First-principles data

Within HSE06 + SOC, valence-band holes in LaYZr2O7 (Imma, no. 74) is found to have a thermopower S with 1e+18 carriers/cm³ at room temperature of 713 uV/K, a thermopower S with 1e+19 carriers/cm³ at room temperature of 515 uV/K, a thermopower S with 1e+20 carriers/cm³ at room temperature of 322 uV/K and a thermopower S with 1e+21 carriers/cm³ at room temperature of 146 uV/K. Within r2SCAN + SOC, holes in BaCuP (P63/mmc) (remark: The undoped crystal's own electrons and holes change the coefficient by 10 μV/K or more up to 10²⁰ per cm³ at 300 K, up to 10²¹ at 600 K and up to 10²¹ at 900 K, and the second set's often at heavier doping and lower temperature too. Those values, of which some even have their sign reversed, hang on the overlap, and on giving electrons and holes the same relaxation time. r2SCAN can close a real gap. HSE06 gives these bands no gap) is found to have a thermopower S with 1e+18 carriers/cm³ at room temperature of -1 uV/K, a thermopower S with 1e+19 carriers/cm³ at room temperature of -1 uV/K, a thermopower S with 1e+20 carriers/cm³ at room temperature of 1 uV/K and a thermopower S with 1e+21 carriers/cm³ at room temperature of 20 uV/K.